Calculated properties

crystal & space group & case & method & average volume per atom [Å3/atom] \\
\hline
Au3BiTe4 & #139 & - & PET-MAD-S 1.6 (machine-learned potential) & 26.6 \\
carbon diselenide & #136 & - & HSE06+D3 & 35.7 \\
BaPbTiNbO6 & #139 & - & PET-OMat-S (machine-learned potential) & 13.5 \\
ThCu2Sb2 & P-3m1 & - & DFT-r2SCAN & 23.6 \\
Ni4Cu2InGa & #139 & - & rev-vdW-DF2 & 12.4 \\
Au5Ni4 & C2/m & no spin & DFT-PBEsol & 14.1 \\
Mo2CoNiSi2 & F-43m & - & DFT-r2SCAN & 14.1 \\
PtFe15 & #221 & -0.5% strain applied along the [001] axis & MACE-MPA-0 (machine-learned potential) & 12.2 \\